First-principles data

1. MgAg6Bi (space group P-6m2), cadmium at the silver position (site 2 of 2), 1 in 18: GGA-PBEsol density of states within about 0.4 eV of the Fermi level 0.326 states/eV per atom
2. Sr8RhAu2(010) surface (space group C2/m), 9.6 Å film: r²SCAN density of states within about 0.2 eV of the Fermi level 0.577 states/eV per atom
3. Mg4Sc5Ni (space group P4/mmm): HSE06 density of states within about 0.4 eV of the Fermi level 0.548 states/eV per atom
4. NiCu2Sn4(010) surface (space group C2/m), 4.1 Å film: vdW-DF2 (remark: doubtful: it includes the strain energy of another functional's geometry) surface energy 0.36 J/m²
5. YCoGa (space group P31m), indium at the gallium position, 1 in 9: PET-OMAD-S (machine-learned potential) substitution energy 0.48 eV
6. VCoNi2Si5 (space group Imm2): r²SCAN density of states within about 0.2 eV of the Fermi level 0.314 states/eV per atom
7. CsRbHgF6 (space group P3m1): r²SCAN lattice constant a 6.184 Å, lattice constant c 4.972 Å
8. Na2PbMnBr6 (space group R3): HSE06 lattice constant a 7.352 Å, lattice constant c 19.78 Å
9. HfNb2CN2 (space group I4mm): HSE06 density of states within about 0.4 eV of the Fermi level 0.221 states/eV per atom
10. MgAg2I4 (space group I-42m): PET-MAD-S 1.6 (machine-learned potential) energy of formation -0.82 eV per atom
11. Ag4TiSe4 (space group I-4), tellurium at the selenium position, 1 in 20: M08-SO calculated widest gap near the Fermi level 3.815 eV, calculated gap between filled and empty levels 3.815 eV
12. CaZn2AlSi(100) surface (space group I-4m2), 4.0 Å film: r²SCAN work function 4.35 eV